MnFePtNi (P4mm, no. 99) by DFT (PBEsol) -> net moment 1.83 μB per atom
Fe2CoCu (Pmmm), (110) surface, 8.3 Å film by DFT-LDA -> net moment 1.70 μB per atom
MoFe2B4 (Immm, no. 71), (001) surface plane, 18.8 Å film by DFT-LDA -> net moment 0.26 μB per atom
CoCuAl2 (P4/mmm), (110) surface, 8.2 Å film by DFT (PBEsol) -> net moment 0.08 μB per atom